First-principles data

[DD-PBE0] substitutional Cl at the O site in a-InGaZnO with In:Ga:Zn = 5:1:6, at an O site originally bonded to Ga at 1.84 Å, In at 2.06 Å, In at 2.16 Å (remark: a learned potential made the glass; not checked against measurements; one site in one model; the ion has left its site, so it's more like an interstitial near a neutral vacancy): transition level below conduction band (+1/-1) = -0.28 eV
[DFT-HSE06] elemental silicon, Mn on a lattice site, charge -1, spin 2, about Cs symmetry, nucleus: Si with 4 Si at 2.33 to 2.36 Å, 3.89 Å from the atom with the most spin, mean of 2 alike (remark: may be spin-contaminated): net spin on the atom (in its Voronoi cell) = 0.014 electrons, net s spin on the atom (in its PAW sphere) = 0.002 electrons, net p spin on the atom (in its PAW sphere) = 0.004 electrons
[DFT-r2SCAN] titanium monosilicide (space group Pnma), interstitial C (C_{i}) diffusion, at the highest saddle for diffusion along [010], C next to 2 Ti and 2 Si (remark: rough, from a coarse k-mesh): relaxation volume = 8.5 Å³
[r2SCAN + T-matrix and Boltzmann transport] IGZO (space group R3m), Al on the Ga site, ordered model, neutral, 1e20 defects/cm³, averaged over directions (remark: this method missed its lab check; the real, disordered material conducts heat much less well): lattice thermal conductivity at 200 K = 41.6 W/(m K), lattice thermal conductivity at 400 K = 16.8 W/(m K), lattice thermal conductivity at 600 K = 10.6 W/(m K)
[rev-vdW-DF2//r2SCAN+rVV10] Si0.5Ge0.5(100)-(2×1), with one Cl on each dimer atom, after adsorbing 6.5 O per nm², removal of one surface atom as GeO(g), 1.23 nm² cell (remark: not checked against measurements; a rebuilt layer, which a real surface needn't reach; an upper bound; one random arrangement of the alloy): removal energy (at the easiest site found, with any ligands taken from the surface) = 2.22 eV
[r2SCAN+rVV10] antipolar Pbca phase of ZrO2, clamped to the polar phase's (001) plane at 0% biaxial strain, in its own lowest orientation: volume per cation site = 33.58 Å³, mean in-plane stress (positive if tensile) = -0.5 GPa
[transition-state theory on optB88-vdW//r2SCAN+rVV10] amorphous HfO2 with 6.7×10¹⁴ OH/cm², reaction [C5H7O2]* + Ru(EtCp)2 → EtCp* + [C5H7O2]Ru(EtCp)* (Ru(EtCp)2 = bis(ethylcyclopentadienyl)ruthenium) at a full inhibitor layer of acetylacetone (enol) (bound by Hacac + OH* → C5H7O2* + H2O; 3.3 per nm²), 1.19 nm² cell, gas at 10 Pa (remark: not checked against measurements; crowded by its periodic images; from a constrained structure, not a true saddle; one patch of a glass that a learned potential made; the final products' energy is unknown; with estimated vibrations): log10 of the net rate per site in s⁻¹, ignoring competing reactions (150 °C) = -42.9, log10 of the net rate per site in s⁻¹, ignoring competing reactions (250 °C) = -35.0, log10 of the net rate per site in s⁻¹, ignoring competing reactions (350 °C) = -29.7
[ωB97M-V//PBE0-D3(BJ)] gas-phase reaction Ta(NEt)(OtBu)3 → Ta(NEt)(OtBu)2 + OtBu (remark: not checked against measurements): bond dissociation enthalpy at 298 K = 487.4 kJ/mol, Gibbs energy of reaction at 298 K and 1 bar = 423 kJ/mol, Gibbs energy of reaction at 500 K and 1 bar = 376 kJ/mol, Gibbs energy of reaction at 700 K and 1 bar = 331 kJ/mol
[DFT-r2SCAN] V_O in Ru(0001)/a-HfO2/Ru(0001), 9.3 Å from the electrode's outer plane at interface 1, in the amorphous HfO2, at a site bonded to 3 Hf, 10.5×10¹³ per cm² (remark: one site in one model): charge state at the electrode's Fermi level = 2 e, number of Bader electrons that the electrode gains from the defect = 0.75, shortest distance across the vacancy, Hf-Hf = 3.32 Å
[PBEsol on r2SCAN+rVV10 geometries] a free-standing (001) film of 6 cation layers cut from anatase (I41/amd) TiO2, 2×2 cell, with 1 NH3 taken up on each face per 57 Å² cell (remark: not checked against measurements; sensitive to the arrangement of H): magnitude of the difference between its faces' vacuum levels = 0.00 eV
[PBE0-D3(BJ)/SMD//B3LYP-D4] H2O + Ge(SiH3)3(OSiH3) reaction yielding Ge(OH)(SiH3)2(OSiH3) + SiH4 in water, undissociated molecules at 1 mol/L in pure water, no explicit solvent (remark: checked against only a few measurements): Gibbs energy of reaction at 25 °C = -7.5 kJ/mol
[r2SCAN on r2SCAN+rVV10 geometries] Ta2O5 glass, reaction Ta-O + H2 → Ta-H + H-O of one molecule with one Ta-O bond, at one 2.05 Å bond picked as typical, with the attacked Ta bonded to 6 O, and the leaving O to 3 Ta at angles of 108° and 124° to the bond (remark: barely checked against measurements; a learned potential made the glass; probably about 0.2 eV too low, to judge by coupled cluster on molecules; the search is unsure in glasses with a metal; reducing the cations instead may be far more favourable; the attacked bond doesn't fully break; a higher saddle may lie on the way): transition-state energy (relative to the free gas and the empty glass) = 2.00 eV, activation barrier (from the molecule's lowest state beside the bond) = 1.33 eV
[rev-vdW-DF2] Bi substitutional at the Cl site of freestanding single-layer BiOCl (remark: such values missed their lab check): transition level above valence band (0/-1) = 1.95 eV, transition level below conduction band (0/-1) = 0.80 eV, transition level relative to the vacuum level (0/-1) = -5.71 eV, transition level above valence band (-1/-2) = 2.21 eV, transition level below conduction band (-1/-2) = 0.55 eV, transition level relative to the vacuum level (-1/-2) = -5.45 eV
[RPBE] nickel disilicide (space group Fm-3m), pair made of As on the Si site and a Si vacancy, in the lowest form on its migration path (remark: not checked against measurements): lowest principal value of the elastic dipole (positive if it expands the crystal) = -5.6 eV, middle principal value of the elastic dipole (positive if it expands the crystal) = -4.8 eV, highest principal value of the elastic dipole (positive if it expands the crystal) = -1.4 eV
[dielectric-dependent range-separated hybrid r2SCAN] single Nb-for-Mo substitution in a freestanding 2H-MoS2 monolayer strained in plane to εxx = εyy = +2% (remark: such values missed their lab check): transition level above valence band (0/-1) = 0.87 eV, transition level below conduction band (0/-1) = 1.37 eV, transition level relative to the vacuum level (0/-1) = -5.64 eV
[detailed balance with unit sticking on r2SCAN+rVV10//rev-vdW-DF2] MoO2 adsorbed on Si-terminated tetragonal MoSi2(112) (remark: the same calculation in rev-vdW-DF2 missed its lab check on binding energies): log10 of the desorption rate constant in s⁻¹ (200 °C) = -49.7, log10 of the desorption rate constant in s⁻¹ (300 °C) = -37.8, log10 of the desorption rate constant in s⁻¹ (400 °C) = -29.5
[PBE0-D3(BJ)//ωB97X-D3(BJ)] e⁻ + Si2Br6 → [SiBr3]⁻ + SiBr3 (DEA, gas phase), parent molecule: hexabromodisilane (remark: not checked against measurements): thermochemical threshold energy at 0 K = 0.05 eV
[harmonic transition-state theory on r2SCAN+rVV10//rev-vdW-DF2] the reaction CH3N* → CH2N* + H* on Si-terminated C49-TiSi2(021) (axes a < c < b) (remark: the same calculation in rev-vdW-DF2 missed its lab check on barriers): log10 of the forward rate constant in s⁻¹ (200 °C) = 4.0, log10 of the forward rate constant in s⁻¹ (300 °C) = 5.5, log10 of the forward rate constant in s⁻¹ (400 °C) = 6.6, log10 of the backward rate constant in s⁻¹ (300 °C, per site at unit coverages) = 6.4
[rev-vdW-DF2] pristine Cu2O(111), ordered monolayer of the phosphonic acid C11H26NO3P (R-PO(OH)2 → RPO3H* + H*, R = 11-aminoundecyl, H* on a surface anion), 3.23 molecules per nm², 1 per cell (remark: this kind of calculation missed its lab check; such changes were mostly too negative; a non-stoichiometric surface may be more stable; includes a rearrangement of the surface): change in work function on coating (the step in the vacuum level, with no band bending) = -1.65 eV
[rev-vdW-DF2 on r2SCAN+rVV10 geometries] Si2N2O glass, one H2 molecule, at one cell's lowest site, centred 3.18 Å from the nearest atom of the undisturbed glass, closest contact H to O 2.82 Å (remark: not checked against measurements; a learned potential made the glass): solution energy (from the free gas, negative if bound) = -0.20 eV
[DFT-r2SCAN] hafnium digermanide (space group Cmcm), r2SCAN structure, axes c < a < b: product ρλ of resistivity and mean free path (constant mean free path, along a) = 19.0 ×10⁻¹⁶ Ω m², product ρλ of resistivity and mean free path (constant mean free path, along b) = 45.5 ×10⁻¹⁶ Ω m², product ρλ of resistivity and mean free path (constant mean free path, along c) = 16.5 ×10⁻¹⁶ Ω m², product ρλ of resistivity and mean free path (constant mean free path, from the conductivity's mean over directions) = 22.2 ×10⁻¹⁶ Ω m²
[ωB97M-V//ωB97X-D3(BJ)] the gas-phase dissociative electron attachment e⁻ + Hf(CH2SiMe3)Cl3 → HfCl3⁻ + CH2SiMe3 (remark: not checked against measurements): thermochemical threshold energy at 0 K = 2.25 eV
[HSE06 on r2SCAN geometries] amorphous In-Ga-Zn oxide (In:Ga:Zn = 3:1:2), O atom (bonded to 2 In and 2 Zn at 1.96 to 2.13 Å), defect-free, quenched sample 4 (remark: such values missed their lab check; a learned potential made the glass): quadrupole coupling C_Q of ¹⁷O = 0.99 MHz
[PBEsol on HSE06 geometries] bixbyite In2O3 (space group Ia-3), Cr on In's site, charge +1, spin 1, on the In site with 6 O at a mean 2.19 Å, about C2 symmetry: net spin on all the Cr atoms = 1.93 electrons, net spin on all the In atoms = 0.05 electrons, net spin on all the O atoms = 0.02 electrons